DFT results

Boltzmann equation in PET-MAD, on a structure that the potential relaxed and DFT didn't run on CsLaS6 (P4/nbm), temperature: 300 finished: off-diagonal fraction κOD/κL at room temperature (phonon Boltzmann transport, MLFF) = 26 %, relative contribution of four-phonon processes to the scattering of heat-carrying modes at room temperature, from the Boltzmann transport equation with a machine-learned potential = 17 %, Λ at κ_cum/κL = 0.5 (MLP-based phonon BTE, 300 K) = 4.4 nm
GGA-PBE run on LaAl (Cmcm) finished: net spin moment = 0.00 μ_B/atom